Simulation summary

## CaCuPtO4 (Imma)
r2SCAN+U results
largest magnetic moment from the spin density integrated over an atomic sphere: 0.67 μ_B
energy of the lowest competing magnetic order relative to the lowest altermagnetic order: -8.4 meV per magnetic atom

## Pd8Zn3P2 (Cmmm)
DFT (r2SCAN) results
4d-projected electron count per Pd site in the occupied bands: 9.3
barycentre of the filled part of the Pd 4d band referenced to the Fermi energy: -3.43 eV
3d-projected electron count per Zn site in the occupied bands: 10
barycentre of the filled part of the Zn 3d band referenced to the Fermi energy: -7.44 eV
3p-projected electron count per P site in the occupied bands: 3.5
barycentre of the filled part of the P 3p band referenced to the Fermi energy: -5.38 eV

## MoP4O12 (C2/c)
r2SCAN+U results
cell volume per atom: 13 Å³ per atom

## PbSnVCl6 (P-31c)
r2SCAN+U+rVV10 results
distance to the convex hull: 72 meV/atom
theoretical density: 4.01 g/cm³
E_form (SOC): -1.275 eV per atom